crystal	space group	case	method	mean atomic volume [Å³ per atom]
tetragonal Mo4Ti3	I4/mmm	+1.6% biaxial strain in the (001) plane	HSEsol	15.8
ZrPd2In	Fm-3m	-	DFT-HSE06	17.8
tetragonal ordered Hf0.75Zr0.25O2	I-42m	-	DFT-r2SCAN	11.1
monoclinic Hf2OZr	Cc	-0.5% biaxial strain in the (001) plane	HISS	17.3
ZrTiV3Ir	R3m	-	DFT-r2SCAN	15.7
trigonal NbSe2Te2Zr	P-3m1	-	r2SCAN+rVV10	26.1
monoclinic Nb2O6Pd	C2/m	-	DFT-PBEsol	12.4
tetragonal AgCuIn2S4	I-42m	-	DFT-PBEsol	22.2
Sn3SeTe5	P3m1	-	rev-vdW-DF2	30.2
tetragonal As4Hf5	I4/m	-	PET-OMAD-S (machine-learned potential)	21.7
tetragonal W2Zr3	I4/mmm	-	r2SCAN+SOC	19.8
Ca7Bi3O2	I4/mmm	-	r2SCAN+D3(BJ)	24.6
cubic O6Pb2ScTa	Fm-3m	-	BEEF-vdW	13.9
rhombohedral AsCa2Ni3	R-3m	-	DFT-PBEsol	15.5
hexagonal Ni7Pt	P-6m2	-	MACE-MPA-0 (machine-learned potential)	11.6
orthorhombic AgCoNiRh	Cmm2	-	PET-OMat-S (machine-learned potential)	13.7
CoPd2PtTe6	R-3	at 1 GPa	DFT-r2SCAN	22.9
MnBPb	P21/m	-	DFT-r2SCAN	17.9
orthorhombic ordered Hg0.75Zn0.25S	Amm2	-	PET-MAD-S 1.6 (machine-learned potential)	24.3
SrMn7O12	Im-3	-1% biaxial strain in the (001) plane	DFT-PBEsol	9.8
TiNbMo2O6	R3	at 5 GPa	DFT-r2SCAN	10.8
orthorhombic B2NbW	Amm2	-	AM05	10.7
monoclinic BiGaS	C2/m	+1% biaxial strain in the (100) plane	HSE06+D3	28.1
tetragonal ordered NiVSi1.5Ge0.5	P4mm	-	DFT-HSE06	12.1